Calculated properties

crystal & case & theory & shortest bond length between an O atom of the adsorbate and an Hf atom of the surface [Å] & length of the shortest O-H···Cl H-bond, measured from the adsorbate H atom to the acceptor [Å] & largest Δd(O-H) on adsorption [Å] & largest Δd(C-O) on adsorption [Å] & largest Δd(C-H) on adsorption [Å] \\
\hline
MeOH adsorbed on chlorinated monoclinic HfO2(-111), with 2.3 terminal Cl and 6.9 bridging Cl per nm² & coverage 0.76 per nm², intact & r2SCAN+rVV10 & 2.46 & 2.21 & 0.019 & 0.017 & -0.008 \\